Calculated properties

HISS predicts that Ge1 La3 Pt3 (space group #2) has a density of states within about 0.4 eV of the Fermi level of 0.585 states/eV per atom.
MS-B86bl predicts that 1T-TaS2 (space group #164) has a density of states within about 0.4 eV of the Fermi level of 0.455 states/eV per atom.
mBEEF gives Hf2 Nb1 S8 Sn1 (space group #10) a density of states within about 0.4 eV of the Fermi level of 0.269 states/eV per atom.
r2SCAN-L predicts that a neutral Hf vacancy (site 3 of 3) in Hf5TaC4N2 (space group P-3m1) (36-atom cell) has a density of states within about 0.4 eV of the Fermi level of 0.193 states/eV per atom.
AM05 gives Ag3 Au1 Pt2 (space group #164) a density of states within about 0.4 eV of the Fermi level of 0.392 states/eV per atom.
PBEsol predicts that a neutral Mg self-interstitial (Mg_i) in Mg1 Pt1 Sn1 (space group #216) (24-atom supercell) has a density of states within about 0.4 eV of the Fermi level of 0.398 states/eV per atom.
PBEsol predicts that Si-site Ag (Ag_Si) in Co3 Si1 (space group #194) (substitution level 1/6) (remark: doubtful: the cells may be in different spin or electronic states, so their differences needn't come from the stated change) has a density of states within about 0.4 eV of the Fermi level of 1.307 states/eV per atom.
LDA gives C-site Si (Si_C) in Ti2TlC MAX phase (substitution level 1/8) a density of states within about 0.4 eV of the Fermi level of 0.444 states/eV per atom.
LDA gives a neutral Pd vacancy (site 4 of 5) in ScPd14Ag (space group P4/mmm) (32-atom cell) a density of states within about 0.4 eV of the Fermi level of 1.245 states/eV per atom.
PBEsol predicts that a neutral Ni antisite on the Mn site (Ni_Mn) (next to 4 Co and 4 Ni) in Co3 Mn4 Ni1 (space group #123) (32-atom supercell) has a density of states within about 0.4 eV of the Fermi level of 1.001 states/eV per atom, a spin polarisation near the Fermi level of 40.52 %, a net spin moment of the cell of 61.51 μB and a largest spin moment on one atom of 3.087 μB.
r2SCAN predicts that La2Co2GeSi (space group P4mm) has a density of states within about 0.4 eV of the Fermi level of 0.670 states/eV per atom, a spin polarisation near the Fermi level of 4.60 % and a largest spin moment on one atom of 0.739 μB.
PBEsol gives N3 Ta2 V2 (space group #69) a density of states within about 0.4 eV of the Fermi level of 0.592 states/eV per atom and an energy of mixing from V4N3 and Ta4N3 in the I4/mmm structure of 39.34 meV/atom.
LDA+SOC gives Au2 Nb3 (space group #139) a density of states within about 0.4 eV of the Fermi level of 0.663 states/eV per atom.
r2SCAN predicts that Ag1 Ni8 Y3 (space group #160) has a density of states within about 0.4 eV of the Fermi level of 0.799 states/eV per atom.
HSE12 gives a neutral In vacancy in ZrIn2Ga (space group P4/mmm) (32-atom cell) a density of states within about 0.4 eV of the Fermi level of 0.369 states/eV per atom.
HSE06 predicts that Al1 O1 Sr3 (space group #221) has a density of states within about 0.4 eV of the Fermi level of 0.584 states/eV per atom, a shear modulus (Hill average) of 12.20 GPa, a Young's modulus (Hill average) of 33.38 GPa, an elastic constant C11 of 43.46 GPa, an elastic constant C12 of 41.70 GPa and an elastic constant C44 of 36.53 GPa.
r2SCAN+SOC predicts that Si-site Ge (Ge_Si) in Ru3 Si2 W1 (space group #123) (dopant: Ge, 12.5%) has a density of states within about 0.4 eV of the Fermi level of 0.405 states/eV per atom.
PBEsol predicts that Pd substituting for Rh (next to 4 Mg, 6 Rh and 4 Ti) in MgTi2Rh3 (space group P4/mmm) (1 in 12) has a density of states within about 0.4 eV of the Fermi level of 0.828 states/eV per atom.
r2SCAN gives Pd-site Ag (Ag_Pd) (next to 2 Mn, 2 Ni and 8 Pd) in Mn1 Ni1 Pd6 (space group #123) (substitution level 1/24) a density of states within about 0.4 eV of the Fermi level of 0.834 states/eV per atom, a spin polarisation near the Fermi level of -36.59 %, a net spin moment of the cell of 27.77 μB and a largest spin moment on one atom of 4.261 μB.
PBEsol predicts that Fe substituting for V (6-fold site) in V7Ni6 (space group R-3m) (1 in 28) has a density of states within about 0.4 eV of the Fermi level of 1.231 states/eV per atom.
r2SCAN-L gives Ba1 S2 Te1 (space group #99) a density of states within about 0.4 eV of the Fermi level of 0.190 states/eV per atom.
r2SCAN gives O-site N (N_O) in Ca1 Cr1 La2 O6 (space group #148) (substitution level 1/18) (remark: doubtful: the cells may differ in a second way, such as a distortion that only some of them made, so their differences needn't come from the stated change) a density of states within about 0.4 eV of the Fermi level of 0.101 states/eV per atom.
r2SCAN+D3(BJ)-ATM predicts that a neutral C vacancy defect (Vac_C) (site 5 of 5) in C5 Mo1 Ti1 Zr3 (space group #8) (30-atom supercell) has a density of states within about 0.4 eV of the Fermi level of 0.219 states/eV per atom.
r2SCAN+SOC predicts that a neutral Zn antisite on the Rh site (Zn_Rh) (next to 4 Rh, 4 W and 4 Zn) in Rh3 W2 Zn1 (space group #123) (24-atom supercell) has a density of states within about 0.4 eV of the Fermi level of 0.468 states/eV per atom.